DFT results

| Compound | Symmetry | System | Method | Remark | Result |
|---|---|---|---|---|---|
| Ca-Ag-Zn compound CaAgZn₄ | F4̄3m, cubic | Zr_Ca center, 1/4 substitution | LDA | doubtful: it includes the strain energy of another functional's geometry | substitution energy 0.39 eV |
| Ti-Pt-Pd compound TiPtPd₂ | P4/mmm, tetragonal | - | PBEsol | - | volume 14.6 Å³ per atom |
| 1T-titanium(IV) telluride | P3̄m1, trigonal | - | BEEF-vdW | - | density of states within about 0.4 eV of the Fermi level 0.557 states/eV per atom |
| Fe-Sn-Pb compound Fe₂Sn₃Pb | Fmm2, orthorhombic | - | SevenNet-l3i5 (machine-learned potential) | - | bulk modulus 74 GPa |